Calculated properties

At the r²SCAN level, fluorite-type purple plague shows a density of states within about 0.2 eV of the Fermi energy of 0.293 states/eV per atom, an average band velocity magnitude at E$_{F}$ of 11.24 10⁵ m/s, a shear modulus (VRH average) of 45.53 GPa, a polycrystalline Young's modulus (Hill) of 121.2 GPa, an elastic stiffness constant C$_{11}$ of 162.1 GPa and an elastic stiffness constant C$_{12}$ of 98.24 GPa.
At the vdW-DF2 level, Ag2NiGeO4 (space group Pmm2) (+2% biaxial strain in the (001) plane, other dimensions held) shows a density of states within about 0.2 eV of the Fermi energy of 0.251 states/eV per atom, a spin polarization P close to the Fermi level of 47.37 % and a maximum spin magnetic moment on a single atom of 0.792 μ_B.
According to GGA-PBEsol, TiNbAl6 (space group Cmmm) (-1.5% uniaxial strain along [100], other dimensions held) has a density of states within about 0.2 eV of the Fermi energy of 0.305 states/eV per atom, a ΔE vs. the undeformed cell of 3.596 meV/atom and a uniaxial normal stress (compression negative) of -4.910 GPa.
According to GGA-PBE, La2MnFeO6 (space group Fm-3m) (remark: doubtful) has a density of states within about 0.2 eV of the Fermi energy of 0.478 states/eV per atom, a spin polarization P close to the Fermi level of -99.85 % and a maximum spin magnetic moment on a single atom of 3.460 μ_B.
At the GGA-PBEsol level, Ti$_{2}$MoN$_{3}$ (space group I4/mmm) shows a density of states within about 0.2 eV of the Fermi energy of 0.524 states/eV per atom.
According to GGA-PBE, ZnCdO2 (space group P4/mmm) (remark: doubtful) has a density of states within about 0.2 eV of the Fermi energy of 0.040 states/eV per atom.
At the revPBE level, Ta2CN (space group P4/mmm) shows a density of states within about 0.2 eV of the Fermi energy of 0.363 states/eV per atom and an average band velocity magnitude at E$_{F}$ of 9.670 10⁵ m/s.
According to GGA-PBEsol, TiMoN (space group I4$_{1}$md) (+2.4% axial strain in the [100] direction) has a density of states within about 0.2 eV of the Fermi energy of 0.786 states/eV per atom, a ΔE vs. the undeformed cell of 7.404 meV/atom and a uniaxial normal stress (compression negative) of 8.457 GPa.
According to GGA-PBEsol, TiW$_{5}$ (space group Cmmm) (3 GPa) has a density of states within about 0.2 eV of the Fermi energy of 0.645 states/eV per atom.
At the GGA-PBEsol level, hcp magnesium (space group P6$_{3}$/mmc) shows a density of states within about 0.2 eV of the Fermi energy of 0.407 states/eV per atom.
At the TPSS level, GeSi2C2Sn (space group Imm2) (+1.5% biaxial strain in the (010) plane, other dimensions held) shows a density of states within about 0.2 eV of the Fermi energy of 0.266 states/eV per atom.
According to GGA-PBEsol, TaTi3Si4 (space group Pmmm) (+2.4% biaxial strain in the (100) plane, other dimensions held) has a density of states within about 0.2 eV of the Fermi energy of 0.589 states/eV per atom.